DFT results

formula; space group; case; method; remark; result
tetragonal Al2 La1 Pt1 Zn1; I4mm; -; DFT-HSE06; without LO-TO splitting; highest phonon wavenumber at q = 0 (without LO–TO splitting) 303 1/cm
Sc2ZnSb; Amm2; -; HISS+SOC; -; theoretical bandgap energy 0.00 eV
hexagonal Ag4 In3 Sn1; P-6m2; -; DFT-HSE06; doubtful; N(E) within ~0.2 eV of EF 0.341 states/eV per atom
rhombohedral Co2 Ge2 S1 Te3; R3m; -; DFT-PBEsol; -; mean atomic volume 20.6 Å³ per atom
rhombohedral As1 B4 In1 Sb4; R3m; -; DFT-PBEsol; -; heat of formation 0.33 eV per atom
In5AlP4As2; P3m1; -; GW (G₀W₀@HSE06); -; theoretical minimum direct band gap 1.410 eV
CsLiGeF6; P312; -3% biaxial strain in the (0001) plane; DFT-HSE06; without LO-TO splitting; highest phonon wavenumber at q = 0 (without LO–TO splitting) 621 1/cm
V3Mo2; R-3m; -1.5% uniaxial strain along [0001]; PET-OMat-S (machine-learned potential); -; wavenumber of the lowest-lying optical phonon at the Brillouin zone centre (negative if imaginary) 197.9 1/cm
Zr2PtS6; P-3m1; -; HSE06+D3; -; wavenumber of the lowest-lying optical phonon at the Brillouin zone centre (negative if imaginary) 21.61 1/cm
trigonal Cd1 Mg3 O6 Zn2; P3m1; -; TPSSh; -; theoretical bandgap energy 1.42 eV
wurtzite boron phosphide; P63mc; -0.8% uniaxial strain parallel to [0001]; DFT-r2SCAN; -; "energy difference ΔE with respect to the unstrained lattice 1.201 meV atom⁻¹; uniaxial tensile stress (negative in compression) -3.936 GPa"
rhombohedral Ta2 W5; R-3m; -; EAM (force field); without LO-TO splitting; highest phonon wavenumber at q = 0 (without LO–TO splitting) 193 1/cm
orthorhombic C4 Cs1 N4 Rb3; Fmm2; -; DFT-HSE06; -; "highest zone-center phonon frequency of the computed cell 2176 1/cm; mixing energy relative to RbCN and CsCN in the Pmmn structure 1.973 meV atom⁻¹"
In4LaY; F-43m; -; WC; -; heat of formation -0.49 eV per atom
FrCsAgAlCl6; F-43m; -; r²SCAN+rVV10+SOC; -; heat of formation -1.87 eV per atom
Cu4AgAl5; P4/mmm; -; AM05; -; heat of formation -0.13 eV per atom
Pt3Si2; R-3m; -; r²SCAN+rVV10; -; heat of formation -0.40 eV per atom
monoclinic Ba2 H2 I2 O1 S1; Cm; -; rVV10; -; wavenumber of the lowest-lying optical phonon at the Brillouin zone centre (negative if imaginary) 49.26 1/cm
Y3BiO7; Cmcm; -; AK13; -; CBM effective mass 0.95 m0
tetragonal La1 Zr3; P4/mmm; -; PET-OMat-S (machine-learned potential); -; "G_VRH 23.46 GPa; VRH Young's modulus 62.04 GPa; c11 98.25 GPa; c12 29.47 GPa; c13 48.42 GPa; c33 74.01 GPa"
tetragonal Hf1 Pt2 Sr1; P4/mmm; -; DFT-HSE06; -; bulk modulus 96 GPa
monoclinic Ba2 Ca1 Pb1 Te4; P2/m; -; DFT-r2SCAN; -; mean atomic volume 38.7 Å³ per atom
rhombohedral Au1 La1 O2; R-3m; +1.5% (0001) biaxial strain, out-of-plane dimension fixed; DFT-HSE06; -; "theoretical minimum direct band gap 3.832 eV; energy difference ΔE with respect to the unstrained lattice 5.804 meV atom⁻¹; average in-plane stress (tensile positive) 3.104 GPa"
tetragonal Bi4 Cs1 K1 Mg4 Rb2; I4mm; in the unit cell of CsKRb2Mg4Sb4; DFT-PBEsol; doubtful; "direction-averaged optical dielectric constant 9.576; directionally averaged long-wavelength refractive index 3.095"
L12 Ni3Fe; -; under biaxial strain of +2.4% in the (001) plane; DFT-r2SCAN; -; wavenumber of the lowest-lying optical phonon at the Brillouin zone centre (negative if imaginary) 185.9 1/cm
cubic Au3 S4 Ti1 Tl1; P-43m; -; DFT-r2SCAN; -; "harmonic average of the effective mass of holes over crystal directions 0.478 m0; highest zone-center phonon frequency of the computed cell 392.4 1/cm"
orthorhombic Ga1 N3 Sc2; Cmcm; -; DFT-HSE06; -; heat of formation -1.37 eV per atom
CsLi3Cl4; Cmmm; -; DFT-HSE06; -; heat of formation -1.77 eV per atom
tetragonal Cu1 In2 Nb1; P4/mmm; -; DFT-PBEsol; -; Debye characteristic temperature from elastic data 345.4 K
cubic Ca3 Ga1 O1; Pm-3m; under biaxial strain of +1.6% in the (001) plane; r²SCAN+rVV10; -; N(E) within ~0.2 eV of EF 0.636 states/eV per atom
monoclinic Ga5 P4 Sb1; Cm; -; HLE17; -; CBM effective mass 0.10 m0
tetragonal Nb2 Sc1 Si1; P4/mmm; -; LAK; -; N(E) within ~0.2 eV of EF 0.736 states/eV per atom